Calculated properties

SrPd2As2P2 (Immm, No. 71) by DFT-HSE06 (remark: doubtful: the cell and its end members may not have kept one structure) → mixing energy relative to SrPd2P4 and SrPd2As4 in the I4/mmm structure 27.25 meV atom⁻¹